First-principles data

Compound, Space group, Functional, Shear modulus [GPa], Young's modulus [GPa]
TiSnCl6, R3, r2SCAN+rVV10, 13, 32
ZnGa7, "Pm, monoclinic", r2SCAN meta-GGA, 39, 98
Tl3InSe3, "P-1, triclinic", r2SCAN+rVV10, 10, 25
CoCu2Ga2, "I4/mmm, tetragonal", r2SCAN meta-GGA, 54, 145
Ag3CdGa2, "P-62m, hexagonal", r2SCAN meta-GGA, 26, 71
TaGe2, P6222, r2SCAN meta-GGA, 118, 284
LaBi2, Pnnm, r2SCAN+rVV10, 24, 64
BaNiP2O7 (barium nickel diphosphate), "Pnma, orthorhombic", r2SCAN+rVV10, 27, 67
Dy3BeZrS7, "P63, hexagonal", r2SCAN+rVV10, 40, 90
CoBe3Al2, "P63/mmc, hexagonal", DFT (PBEsol), 91, 224
MgTaVRhIr2Sb3, "Cm, monoclinic", r2SCAN meta-GGA, 66, 175
Ca2ZrN2, "R-3m, rhombohedral", r2SCAN+rVV10, 28, 76
Tl3InTe4, I-42m, r2SCAN+rVV10, 15, 38
Sc3ZrAu4, "Im-3m, cubic", r2SCAN meta-GGA, 38, 104
BaNdMgTaO6, P21, r2SCAN meta-GGA, 80, 202
AlF3, P4/nmm, r2SCAN meta-GGA, 78, 191
Nd4Ti3O12, R-3, r2SCAN meta-GGA, 88, 227
Y2W3O12 (yttrium tungstate), "C2/c, monoclinic", r2SCAN meta-GGA, 39, 101
CsCuHfTe3, "P21/m, monoclinic", r2SCAN+rVV10, 15, 38
TlTe (thallium monotelluride), "Fm-3m, cubic", r2SCAN meta-GGA, 6, 17
CoSe (cobalt monoselenide), "F-43m, cubic", r2SCAN meta-GGA, 27.6, 71.9
TiZnGe, "P4/nmm, tetragonal", r2SCAN meta-GGA, 50, 131
HoCr6Ge4C, "R-3m, rhombohedral", r2SCAN meta-GGA, 78, 184
RbBaP, "P63/mmc, hexagonal", r2SCAN+rVV10, 20, 50
Ta3NbTe8, P-3m1, r2SCAN+D4, 22, 53
Y4Sb3Te5, "P-42m, tetragonal", r2SCAN+rVV10, 37, 95
KInBr2, "P21/m, monoclinic", r2SCAN+rVV10, 4, 12
AlSi8As, "R3m, rhombohedral", r2SCAN+rVV10, 61, 151
LaLuV2O6, P21, r2SCAN+U, 61, 166
YCuO2, Pnnm, r2SCAN+U, 55, 142
KSbO3-type Bi3Os3O11, -, r2SCAN meta-GGA, 82, 213
CaPt3S4, Pm-3n, r2SCAN+rVV10, 43, 116